Q: What does RPBE//rev-vdW-DF2 give for the reaction MoO(C2H4)F3* → MoOF3* + C2H4* on Mo(110) (remark: this method puts whole depositions too far uphill)?
A: The ΔE_rxn (species adsorbed separately) is -0.77 eV.